Simulation summary

Ni incorporated on the C sublattice in 3C-carborundum (F4̄3m) (with 1 × 10²⁰ cm⁻³ of charge-neutral defects) was studied in r2SCAN + T-matrix and Boltzmann transport (remark: this method missed its lab check; may not be converged in the phonon mesh), where its phonon thermal conductivity at 300 K with mean free paths limited to 20 nm by boundary scattering equals 26.0 W m-1 K-1, its phonon thermal conductivity at 300 K with mean free paths limited to 100 nm by boundary scattering equals 49.0 W m-1 K-1 and its phonon thermal conductivity at 300 K with mean free paths limited to 1000 nm by boundary scattering equals 69.1 W m-1 K-1. Al incorporated on the Hf sublattice in monoclinic hafnium dioxide (P2₁/c) (defect charge +1, conc. 1E20 cm-3, w/o free-carrier scattering, directional avg.) was studied in r2SCAN + T-matrix and Boltzmann transport (remark: this method missed its lab check on dopants that give free carriers; the defect's scattering is probably a little low; the host's anharmonic force constants fit less well than usual), where its κ_L (300 K, defect IFC perturbation only) equals 9.29 W m-1 K-1. Within r2SCAN + T-matrix and Boltzmann transport, P incorporated on the In sublattice in IGZO (ZnInGaO₄) (R3m) (ordered host, defect charge +2, defect density 1E20/cm³, carrier scattering of phonons omitted, direction-averaged) (remark: this method missed its lab check on dopants that give free carriers; the defect's scattering is probably a little low; the real, disordered material conducts heat much less well) is found to have a κ_L (300 K, defect IFC perturbation only) of 20.7 W m-1 K-1. Mn incorporated on the Ga sublattice in α-gallium(III) nitride (neutral defect with 4 unpaired electrons, concentration 1 × 10²⁰ cm⁻³, directionally averaged) was studied in r2SCAN + T-matrix and Boltzmann transport (remark: this method missed its lab check; leaves out scattering by the defect's spin or reorientation), where its phonon thermal conductivity at 300 K with mean free paths limited to 20 nm by boundary scattering equals 18.2 W m-1 K-1, its phonon thermal conductivity at 300 K with mean free paths limited to 100 nm by boundary scattering equals 42.3 W m-1 K-1 and its phonon thermal conductivity at 300 K with mean free paths limited to 1000 nm by boundary scattering equals 78.3 W m-1 K-1. Ca on Al's site in wurtzite AlN (P63mc) (charge -1, no free-carrier scattering, 1e20 defects/cm³, averaged over directions) was studied in PBEsol (partly with r2SCAN force constants) + T-matrix and Boltzmann transport (remark: the same calculation in r2SCAN missed its lab check on dopants that give free carriers; the defect's scattering is probably a little low), where its κ_L (300 K, defect IFC perturbation only) equals 163 W m-1 K-1. Within r2SCAN + T-matrix and Boltzmann transport, Ge incorporated on the Zn sublattice in wurtzite zinc(II) oxide (defect charge +2, conc. 1E20 cm-3, w/o free-carrier scattering, directional avg.) (remark: this method missed its lab check on dopants that give free carriers; the defect's scattering is probably a little low) is found to have a phonon thermal conductivity at 300 K with mean free paths limited to 20 nm by boundary scattering of 9.39 W m-1 K-1, a phonon thermal conductivity at 300 K with mean free paths limited to 100 nm by boundary scattering of 17.4 W m-1 K-1 and a phonon thermal conductivity at 300 K with mean free paths limited to 1000 nm by boundary scattering of 27.8 W m-1 K-1. Si incorporated on the In sublattice in bixbyite indium sesquioxide (1 × 10²⁰ cm⁻³ defects in the +1 charge state on S₆ indium sites, excluding phonon scattering by free carriers) was studied in r2SCAN + T-matrix and Boltzmann transport (remark: this method missed its lab check on dopants that give free carriers; the defect's scattering is probably a little low), where its phonon thermal conductivity at 300 K with mean free paths limited to 20 nm by boundary scattering equals 3.53 W m-1 K-1, its phonon thermal conductivity at 300 K with mean free paths limited to 100 nm by boundary scattering equals 5.85 W m-1 K-1 and its phonon thermal conductivity at 300 K with mean free paths limited to 1000 nm by boundary scattering equals 9.85 W m-1 K-1. Within PBEsol (partly with r2SCAN force constants) + T-matrix and Boltzmann transport, Cr on a lattice site in diamond cubic elemental silicon (Fd3̄m) (1×10^20 uncharged defects per cm³, each with 2 unpaired electrons) (remark: the same calculation in r2SCAN missed its lab check; leaves out scattering by the defect's spin or reorientation; from a small supercell, whose images affect the defect strongly) is found to have a phonon thermal conductivity at 300 K with mean free paths limited to 20 nm by boundary scattering of 11.2 W m-1 K-1, a phonon thermal conductivity at 300 K with mean free paths limited to 100 nm by boundary scattering of 20.5 W m-1 K-1 and a phonon thermal conductivity at 300 K with mean free paths limited to 1000 nm by boundary scattering of 33.7 W m-1 K-1. Fe incorporated on the Ga sublattice in beta-gallia (C2/m) (neutral defect with 5 unpaired electrons on the octahedrally coordinated Ga site, at 1×10²⁰ cm⁻³, orientation-averaged) was studied in HSE06 (partly with r2SCAN force constants) + T-matrix and Boltzmann transport (remark: the same calculation in r2SCAN missed its lab check; leaves out scattering by the defect's spin or reorientation; the change in the bonds probably reaches beyond the atoms calculated), where its phonon thermal conductivity at 300 K with mean free paths limited to 20 nm by boundary scattering equals 5.61 W m-1 K-1, its phonon thermal conductivity at 300 K with mean free paths limited to 100 nm by boundary scattering equals 9.02 W m-1 K-1 and its phonon thermal conductivity at 300 K with mean free paths limited to 1000 nm by boundary scattering equals 13.5 W m-1 K-1. A Zn interstitial in zinc-blende gallium(III) phosphide (F4̄3m) (q = +2, defect density 1×10²⁰ cm⁻³, without phonon-carrier scattering) was studied in HSE06 (partly with r2SCAN force constants) + T-matrix and Boltzmann transport (remark: the same calculation in r2SCAN missed its lab check on dopants that give free carriers; the defect's scattering is probably a little low), where its phonon thermal conductivity at 300 K with mean free paths limited to 20 nm by boundary scattering equals 5.94 W m-1 K-1, its phonon thermal conductivity at 300 K with mean free paths limited to 100 nm by boundary scattering equals 12.1 W m-1 K-1 and its phonon thermal conductivity at 300 K with mean free paths limited to 1000 nm by boundary scattering equals 23.1 W m-1 K-1. Fe incorporated on the In sublattice in cubic indium(III) phosphide (F4̄3m) (defect density 1e20 cm-3, -1 charge state, 4 unpaired spins, electron-phonon scattering not included) was studied in r2SCAN + T-matrix and Boltzmann transport (remark: this method missed its lab check on dopants that give free carriers; the defect's scattering is probably a little low; leaves out scattering by the defect's spin or reorientation), where its κ_L (300 K, defect IFC perturbation only) equals 48.1 W m-1 K-1. A H interstitial in c-boron nitride (1 × 10²⁰ cm⁻³ neutral defects, each with 1 unpaired spin) was studied in r2SCAN + T-matrix and Boltzmann transport (remark: this method missed its lab check; leaves out scattering by the defect's spin or reorientation), where its κ_lat at 300 K with defect-induced IFC changes alone (defect mass set to zero) equals 541 W m-1 K-1. A Zn interstitial in cubic diamond (carbon) (q = +2, defect density 1×10²⁰ cm⁻³, without phonon-carrier scattering) was studied in r2SCAN + T-matrix and Boltzmann transport (remark: this method missed its lab check on dopants that give free carriers; may not be converged in the phonon mesh), where its κ_lat at 300 K with defect-induced IFC changes alone (defect mass set to zero) equals 394 W m-1 K-1. Within PBEsol (partly with r2SCAN force constants) + T-matrix and Boltzmann transport, Ca on Sn's site in rutile SnO2 (P42/mnm) (charge -2, no free-carrier scattering, 1e20 defects/cm³) (remark: the same calculation in r2SCAN missed its lab check on dopants that give free carriers; the defect's scattering is probably a little low) is found to have a 300 K lattice thermal conductivity k_⊥c of 27.4 W m-1 K-1 and a κ_L ∥ c at 300 K of 38.0 W m-1 K-1. Zn incorporated on the Zr sublattice in monoclinic zirconium oxide (direction-averaged, defect charge -2, carrier-phonon scattering not included) was studied in HSE06 (partly with r2SCAN force constants) + T-matrix and Boltzmann transport (remark: the same calculation in r2SCAN missed its lab check on dopants that give free carriers; the defect's scattering is probably a little low; the host's anharmonic force constants fit less well than usual), where its lattice contribution to the thermal conductivity at 300 K with 1 × 10¹⁷ defects per cm³ equals 11.1 W m-1 K-1, its lattice thermal conductivity κ_L (300 K, 1e18 defects/cm³) equals 11.1 W m-1 K-1, its lattice thermal conductivity κ_l (300 K, 1e19 defects/cm³) equals 10.7 W m-1 K-1, its 300 K lattice thermal conductivity at a defect density of 1E20 cm-3 equals 8.77 W m-1 K-1 and its lattice thermal conductivity κ_L (300 K, 1e21 defects/cm³) equals 4.79 W m-1 K-1. As measured, Al2O3 (R-3c) has a thermal conductivity of 0.42 W/(cm K) (sapphire, single crystal, along c). α-aluminium oxide (R3̄c) was studied in PBEsol (partly with r2SCAN force constants) + Boltzmann transport (3- and 4-phonon and isotope scattering) (remark: not checked against measurements), where its 300 K lattice thermal conductivity k_⊥c equals 36.2 W m-1 K-1 and its κ_L ∥ c at 300 K equals 37.0 W m-1 K-1.